Computed values

Al<sub>2</sub>S<sub>2</sub>Se<sub>2</sub>Zn (Pm) / r2SCAN / calculated E<sub>g</sub> 2.5 eV
CoIO<sub>6</sub>Rh (P-31c) / HSE06 / calculated E<sub>g</sub> 2.5 eV
Ag2In2SnS6 (C2/m) / HSE06 / calculated E<sub>g</sub> 1.6 eV
NbS<sub>5</sub>V (P2<sub>1</sub>/m) / HSE06 / calculated E<sub>g</sub> 0.0 eV